Simulation summary

With r2SCAN+rVV10, we obtain for CeAg3Br7 [Cm] an occupied Br 4p band centre relative to the VBM of -2.57 eV. With r²SCAN, we obtain for Hf3NiRh2Ga3 [P-62m] a reflectivity for light of wavelength 450 nm of 52 %, a reflectivity for light of wavelength 550 nm of 49 %, a reflectivity for light of wavelength 633 nm of 51 % and a reflectivity for light of wavelength 650 nm of 51 %. With r2SCAN with spin–orbit coupling, we obtain for RbLiThO3 [Cmcm] a valence-band spin splitting of 0.00 meV, a coefficient α of the SOC-induced valence-band spin splitting of 0.00 eV Å, an energy separation of the spin-split conduction bands of 0.00 meV and a coefficient α of the linear-in-k spin splitting in the conduction band of 0.00 eV Å. Calculations on tetragonal Rb6Zn4Sn5S17 [I-4m2, no. 119] with r2SCAN+rVV10 yield a distance between the nearest zinc and sulfur atoms of 2.32 Å, a distance between the nearest tin and sulfur atoms of 2.38 Å and a distance between the nearest rubidium and sulfur atoms of 3.22 Å.